Calculated properties

formula; case; theory; remark; quadrupole coupling C_Q of ⁷¹Ga [MHz]
amorphous InGaZnO4 generated with a cooling rate of 3 K/ps; "Ga atom (bonded to 4 O; 3.09 Å from the defect) at an O vacancy holding one H (charge +1; as H on metal; the missing O was bonded to 3 In and 1 Zn; nearest metals Zn at 2.0 Å, In at 2.0 Å, In at 2.7 Å, In at 3.1 Å and Ga at 3.3 Å)"; LAK on r2SCAN geometries; "such values missed their lab check; a learned potential made the glass"; 7.5